With DFT-r2SCAN, we obtain for Y5Se2 (C2/c) a surface energy γ of the lowest-energy face in its most stable termination of 0.69 J/m^2 and a work function Φ for the most stable facet and termination of 2.78 eV. With DFT-r2SCAN, we obtain for ZrMnP (Pnma) a ΔH_f of -1.1 eV atom⁻¹. With DFT-r2SCAN, we obtain for Ba2Rh2Pb (C2/c) a compression modulus of 52 GPa. With DFT-r2SCAN, we obtain for Zr5Pb3Sn (P63/mcm) a ρ of 9.57 g/cm³, a ΔE vs. competing phases of -6 meV/atom, an atomization energy per atom of 4.91 eV atom⁻¹ and a total density of states (TDOS) at E_F of 0.49 per eV per atom. With DFT-r2SCAN, we obtain for the point defect H_i in La2Rh4In3 (Cmce) a binding energy (BE) of one additional H atom of 0.13 eV, a change in cell volume induced by one extra hydrogen atom of 3.3 Å³ and a net cell magnetic moment change ΔM for one added H atom of 0.00 μB. With r2SCAN+U, we obtain for NiV3O8 (P1) (remark: the magnetic order is undecided) a maximum magnetic moment on an individual atom of 1.66 μB, a saturation magnetic polarisation J_s of 0.26 T and an energy by which FM order is favored over the best competing order of 0.0 meV per magnetic atom. Calculations on DyCoSi2 (Cmcm) with DFT-r2SCAN yield a compression modulus of 135 GPa. Calculations on the (01-18) surface of Mg4TeSe2S (R3m) with r2SCAN+rVV10 yield a semilocal ionization energy of 4.00 eV and a CBM depth below vacuum (semi-local functional) of 3.09 eV. With DFT-r2SCAN, we obtain for RbK2ScV2O8(01-11) surface (P-3m1) a specific surface energy of 0.6 J/m^2. With DFT-r2SCAN, we obtain for Pb6GeO8 (P63mc) a hole polaron level above the VBM of 0.98 eV and a hole self-trapping energy of 0.373 eV. Calculations on AlB2-type niobium diboride(0001) surface (P6/mmm) with the study of adsorption in HSE06+D4 (starting from r2SCAN's structures) yield a H adsorption energy (HSE06+D4) of -1.37 eV. Calculations on V6MnGa(11-26) surface (R-3m) with DFT-r2SCAN yield a specific surface energy of 2.6 J/m^2.